Calculated properties

With r2SCAN+SOC, we obtain for a neutral In interstitial in Au12In3Bi [Amm2] (32-atom cell) a DOS within ~0.4 eV of E_F of 0.277 states/eV per atom.